Calculated properties

K2HgTe (#225) was studied in PET-OMat-S+D3(BJ) (machine-learned potential), where its formation energy per atom equals -0.8 eV atom⁻¹.
HfZrTiS6 (#156) was studied in HSE06+D3(BJ), where its formation energy per atom equals -1.8 eV atom⁻¹.
Within DFT (LDA), Ti3SnC (#221) is found to have a formation energy per atom of -0.7 eV atom⁻¹.
CuSbSe (Pmn21) was studied in r2SCAN-L (remark: doubtful: it includes the strain energy of another functional's geometry), where its formation energy per atom equals -0.1 eV atom⁻¹.
Within DFT-PBEsol, RbLiCl2 (#129) is found to have a formation energy per atom of -1.9 eV atom⁻¹.
Co7Ge (#225) was studied in MS-B86bl, where its formation energy per atom equals -0.1 eV atom⁻¹.
BaMgSe2 (#194) was studied in DFT (LDA) (remark: doubtful: it includes the strain energy of another functional's geometry), where its formation energy per atom equals -1.6 eV atom⁻¹.
In3Ga3As4P2 (#156) was studied in DFT-PBEsol, where its formation energy per atom equals -0.2 eV atom⁻¹.